{"formula": "AlH2 on the mixed aluminum/rhodium-terminated RhAl (110) surface", "xc": "RPBE//rev-vdW-DF2", "remark": "the same calculation in rev-vdW-DF2 missed its lab check", "formation energy (against Al(s) and H2(g)) [eV]": -1.17}
{"formula": "(2×1) Si(100) with one hydrogen atom chemisorbed on each atom of the surface dimers", "case": "etch step (*Si)2(*SiH)Si(OH) + HF(g) → (*Si)(*SiH)SiF(OH) + *SiH (HF breaking the Si-Si back bond), cell area 1.18 nm²", "xc": "r2SCAN+rVV10", "change in the cell's outward dipole (at the transition state, from the surface before the step) [e Å]": -0.15, "Hirshfeld charge of the reacting F atom (at the transition state) [e]": -0.21, "Hirshfeld charge of the reacting H atom (at the transition state) [e]": 0.01, "change in the cell's outward dipole (with the products adsorbed, from the surface before the step) [e Å]": 0.01}
{"formula": "polar Pca2₁ phase of HfO2 with 6.25 cat.% Nd and compensating vacancies on 1.56% of O sites", "case": "biaxially strained (-2%) (001) film, one Hf30Nd2O63 special quasi-random supercell, monodomain state, direction 1 the long axis and direction 3 the polar axis, with P measured from fluorite", "xc": "r2SCAN meta-GGA", "remark": "not checked against measurements", "elastic constant C44 [GPa]": 93, "elastic constant C55 [GPa]": 91, "elastic constant C66 [GPa]": 134}
{"formula": "amorphous SiO2 surface bearing 4.1 OH groups per nm²", "case": "tricarbonyl(trimethylenemethane)ruthenium adsorbed on a full inhibitor layer of trimethoxy(phenyl)silane (bound by SiPh(OMe)3 + H* → SiC8H11O2* + CH4O; 2.1 per nm²), lateral cell area 1.45 nm², under 10 Pa of gas", "xc": "transition-state theory on optB88-vdW//r2SCAN+rVV10", "remark": "not checked against measurements; one patch of a glass that a learned potential made; the slab has a lower form; with estimated vibrations", "log10 of the equilibrium fractional coverage by the intact molecule, ignoring reactions (250 °C)": -6.4}
{"formula": "pseudomorphic Au on Mo(110)", "xc": "r2SCAN+rVV10", "lower principal misfit strain (positive if stretched) (against its own fcc (111)) [%]": -11.5, "higher principal misfit strain (positive if stretched) (against its own fcc (111)) [%]": 8.4, "biaxial misfit strain (positive if stretched) (against bcc (110) at the same volume per atom) [%]": -3.4}
{"formula": "Lu-doped wurtzite GaN with Lu on 8.33% of cation sites", "case": "(0001) thin film under 0% biaxial strain, one quasirandom Ga44Lu4N48 supercell", "xc": "r2SCAN+rVV10", "remark": "not checked against measurements", "static permittivity perpendicular to c (at fixed strain)": 9.82, "static permittivity along c (at fixed strain)": 11.11}
{"formula": "otherwise clean Si(001)-2×1, with one P atom in the nearest like top site that isn't bonded to the site", "case": "reaction SiH2Cl* → SiH2* + Cl* (decomposition of an adsorbed fragment; the group's Cl moves to a surface Si atom that is three or more bonds from its site, and its Si atom bonds to a surface Si atom that is two bonds from its site) at the two atoms of one dimer (Si-SiH2Cl and Si-Cl), 2.36 nm² cell", "xc": "r2SCAN+rVV10", "remark": "this method missed its lab check on barriers; a state with two lone dangling bonds may have a lower, spin-polarized form", "activation barrier (from the start of the path) [eV]": 0.58, "overall barrier (largest rise from any state to a later one) [eV]": 0.58}
{"formula": "4H-carborundum", "case": "pair made of a C-on-Si antisite and a Si-site vacancy (C_Si–V_Si), 4H polytype, charge -1, spin 3/2, on the hexagonal site of Si and the quasi-cubic site of Si, about Cs symmetry, nucleus: Si with 4 C at 1.84 to 1.93 Å, 3.52 Å from the atom with the most spin, mean of 2 alike", "xc": "DD-PBE0 on HSE06 geometries", "remark": "the isotropic part lacks core polarization", "isotropic ²⁹Si hyperfine coupling a [MHz]": 7.88, "axial ²⁹Si hyperfine coupling b (A∥ = a + 2b) [MHz]": -0.33}
{"formula": "O vacancy occupied by a single H atom in amorphous In-Ga-Zn-O (In:Ga:Zn = 2:1:3)", "xc": "DD-PBE0", "remark": "a learned potential made the glass; not checked against measurements; in r2SCAN it would probably ionise first at some sites", "standard deviation over sites of the lowest single-hop barrier (charge +1, H moves among the metals) [eV]": 0.80, "standard deviation over sites of the lowest single-hop barrier (charge +1, from H on metal to a hydroxyl) [eV]": 0.34}
{"formula": "Al(CH3)3 adsorbed on the Rh(111) surface precovered with 3.0 × 10^14 CH3/cm²", "case": "supercell area of 1.01 nm²", "xc": "rev-vdW-DF2", "remark": "this method missed its lab check on clean surfaces; the search may have missed a lower arrangement of the layer", "adsorption energy (negative if bound) [eV]": -2.10, "change in adsorption energy from the clean surface (positive if weaker) [eV]": 0.12}
{"formula": "polar orthorhombic (Pca21) ZrO2 with Sb on 6.25% of the cation sites and compensating vacancies on 1.56% of the O sites", "case": "stress-free, one quasi-random Zr30Sb2O63 cell, single domain, axis 1 the long one and 3 along the polarization as counted from fluorite", "xc": "HSE06 hybrid DFT", "remark": "not checked against measurements", "piezoelectric constant e33 [C/m²]": -1.14, "piezoelectric constant e31 [C/m²]": -1.84, "piezoelectric constant e32 [C/m²]": -1.56, "piezoelectric constant e15 [C/m²]": -0.36, "piezoelectric constant e24 [C/m²]": 0.61}
{"formula": "SiH3SiH* → SiH3* + SiH* over the Si-terminated (011) facet of PtSi (b < a < c)", "xc": "r2SCAN+rVV10//rev-vdW-DF2", "remark": "the same calculation in rev-vdW-DF2 missed its lab check", "activation barrier from the adsorbed reactant [eV]": 0.38}
{"formula": "RuSi", "sg": "Pm-3m", "case": "Al on Si's site", "xc": "RPBE + defect scattering theory", "remark": "not checked against measurements; may not be converged with the cell's size", "residual resistivity in the dilute limit [μΩ cm per at.%]": 0.623}
{"formula": "one Ne atom on free-standing graphene with a six-atom hole (one ring) whose 6 rim atoms each carry one H", "xc": "transition-state theory on rev-vdW-DF2 on r2SCAN+rVV10 geometries", "remark": "not checked against measurements; rough, by a factor of ten or more; no tunnelling", "log10 of the rate of crossing the barrier through the sheet in s⁻¹ (per opening, from the gas at 1 bar, 25 °C)": -8.1, "log10 of the rate of crossing the barrier through the sheet in s⁻¹ (per opening, from the gas at 1 bar, 400 °C)": 0.0}
{"formula": "isolated system of one neutral fluorine atom and one neutral aluminum atom", "case": "lowest state found, classical two-body scattering using the repulsive portion of V(R), COM collision energy", "xc": "scalar-relativistic ωB97M-V", "remark": "not checked against measurements", "momentum-transfer cross section (at 100 eV) [Å²]": 2.11, "momentum-transfer cross section (at 300 eV) [Å²]": 1.10, "momentum-transfer cross section (at 1000 eV) [Å²]": 0.454, "momentum-transfer cross section (at 3000 eV) [Å²]": 0.181}
{"formula": "non-crystalline InGaZnO4 formed by cooling at 3 kelvin per picosecond", "case": "In atom (bonded to 7 O; 3.68 Å from the defect) at interstitial H (charge -1; as H on metal; nearest metals Zn at 1.8 Å, Zn at 2.0 Å, Ga at 2.0 Å, Ga at 2.8 Å and Zn at 3.1 Å)", "xc": "r2SCAN meta-GGA", "remark": "not checked against measurements; a learned potential made the glass; usually not the lowest form at this charge; without the cell's charged background, about 0.2 eV higher per unit of positive charge; with the core hole its sign may differ", "initial-state In 1s binding-energy shift (relative to its element's mean in the defect-free film) [eV]": 0.18, "initial-state In 1s binding-energy shift (relative to the same atom without the defect) [eV]": -0.02}
{"formula": "Ni(CO)(N2) + CO dissociation channel of the isolated Ni(CO)2(N2) molecule", "xc": "PBE0-D3(BJ)//ωB97X-D3(BJ)", "remark": "not checked against measurements", "bond dissociation energy at 0 K [eV]": 1.37}
{"formula": "β-Ga2O3", "sg": "C2/m", "case": "interstitial N, net spin 2 μB at charge +1 and 1 μB at charge 0, in a metastable form at charge +1", "xc": "DD-r2SCAN", "remark": "such values missed their lab check", "relaxation energy (charge +1, from the geometry of charge 0) [eV]": 1.44, "Huang Rhys factor (charge +1, from the geometry of charge 0)": 36, "effective phonon energy (charge +1, along the +1/0 configuration coordinate) [meV]": 36, "relaxation energy (charge 0, from the geometry of charge +1) [eV]": 1.61, "Huang Rhys factor (charge 0, from the geometry of charge +1)": 34, "effective phonon energy (charge 0, along the +1/0 configuration coordinate) [meV]": 43}
{"formula": "the gas-phase dissociation SiH2Et → SiH2 + C2H5", "xc": "PBE0-D3(BJ)//ωB97X-D3(BJ)", "remark": "not checked against measurements", "bond dissociation energy at 0 K [eV]": 2.73}
{"formula": "GaN (space group P63mc) doped with 2.7×10²¹ cm⁻³ Zn (6.25% of the Ga sublattice)", "case": "periodically doped with neutral impurities, r2SCAN cell parameters from before doping, excluding SOC", "xc": "r2SCAN meta-GGA", "remark": "not checked against measurements", "dopant scattering potential for holes (rms matrix element times cell volume, between states 0.61 Å⁻¹ apart and 0.17 eV from the band edge) [eV Å³]": 38}
{"formula": "trisilylamine adsorbed on β-Si3N4(0001) with 6.0 F and 6.0 NH per nm²", "case": "coverage 0.67 per nm², intact", "xc": "HSE06-D3//r2SCAN+rVV10", "remark": "not checked against measurements", "adsorption energy (negative if bound) [eV]": -0.64}
{"formula": "cubic Ge (germanium)", "sg": "Fd-3m, No. 227", "case": "[111] tensile test at a constant confining pressure of 8 GPa, other stresses relaxed, stress and strain measured from the hydrostatically compressed state", "xc": "r2SCAN meta-GGA", "volume change (at 15% tensile strain) [%]": 9.7, "volume change (at 17.5% tensile strain) [%]": 10.9, "volume change (at 20% tensile strain) [%]": 12.1, "volume change (at 22.5% tensile strain) [%]": 13.0, "volume change (at 25% tensile strain) [%]": 13.6}
{"formula": "wurtzite Al0.67Sc0.33N co-doped with Ti on 2.08% of cation sites and C on 2.08% of anion sites", "case": "unstressed, disorder represented by a single Al31Sc16TiCN47 quasirandom cell", "xc": "HSE06 hybrid DFT", "remark": "the same calculation in r2SCAN+rVV10 missed its lab check", "optical permittivity perpendicular to c": 4.87, "optical permittivity along c": 5.08}
{"formula": "4-atom gold cluster supported on monolayer HfS2 in the 1T phase", "case": "lowest total energy among the structures sampled, no cluster-surface reaction", "xc": "GGA-PBEsol", "remark": "the same calculation in r2SCAN+rVV10 missed its lab check; rests on an intact structure that is metastable against reacting with the surface", "binding energy per atom against isolated adatoms (positive if bound) [eV]": 0.58, "energy to detach one atom as an isolated adatom [eV]": 0.75}